TaN in P-6m2 (WC-type structure, in tension along [0001], other stresses relaxed) was studied in PBEsol (remark: the same calculation in r2SCAN missed its lab check; in r2SCAN an instability sets in before the peak), where its tensile σ_ideal (first true-stress peak) equals 118.1 GPa.
An ordered alloy with silicon at a site fraction x = 1/8 on the germanium sublattice of germanium in Fd-3m (electrically neutral P-43m cell of Ge7Si, tensile test along [111], fully relaxed apart from the imposed strain) was studied in r²SCAN (remark: not checked against measurements; earlier instabilities weren't tested), where its tensile σ_ideal (first true-stress peak) equals 15.4 GPa, its critical engineering strain ε_c at peak tensile stress equals 17.5 % and its relative change in theoretical tensile strength σ_th vs. the pure host equals 5.5 %.
Within PBEsol, Al3Pd2 in P-3m1 (D513 structure, in tension along [0001], other stresses relaxed) (remark: the same calculation in r2SCAN missed its lab check) is found to have a tensile σ_ideal (first true-stress peak) of 16.0 GPa.
Within r²SCAN, molybdenum in Im-3m (tensile axis ∥ [111], all other σ_ij = 0) (remark: this method missed its lab check; in r2SCAN an instability sets in before the peak) is found to have a tensile σ_ideal (first true-stress peak) of 32.2 GPa and an ideal strength normalized by Young's modulus of 0.120.
O_i at the Σ3(111)[1-10] STGB in bcc W (30-site bicrystal (narrowest width 4.5 Å, GBs 14 Å apart) with one O per 0.17 nm² of GB, stretched normal to the GB plane at 0 K with the lateral cell vectors frozen) was studied in RPBE (remark: not checked against measurements; usually a few % past an instability), where its maximum normal stress in a first-principles tensile test equals 19.0 GPa.
Within HSE06 on r2SCAN geometries, indium phosphide in F-43m (stretched along [111] with all other stress components relaxed to a constant 8 GPa hydrostatic pressure, stress and strain in excess of their hydrostatic values) (remark: not checked against measurements) is found to have a theoretical tensile strength (estimated at the strain of the r2SCAN stress peak) of 22.9 GPa.
Within PBEsol, gallium arsenide in F-43m (stretched along [111] with all other stress components relaxed to a constant 8 GPa hydrostatic pressure, stress and strain in excess of their hydrostatic values) (remark: not checked against measurements) is found to have a tensile σ_ideal (first true-stress peak) of 21.7 GPa and a critical engineering strain ε_c at peak tensile stress of 22.5 %.
Within HSE06 on r2SCAN geometries, Si in Fd-3m (in tension along [100], other stresses relaxed) (remark: the same calculation in r2SCAN missed its lab check; a rough estimate, from a coarse k-mesh) is found to have a theoretical tensile strength (estimated at the strain of the r2SCAN stress peak) of 31.1 GPa.